crystal  symmetry  system  method  average distance from each atom to its closest neighbor [Å]  mean bond length between the Ga site and its 6 nearest neighbours [Å]
Ga$_2$InN$_6$Sc$_3$  C2  on the lattice of Sc3InAl2N6  DFT-r2SCAN  2.154  2.151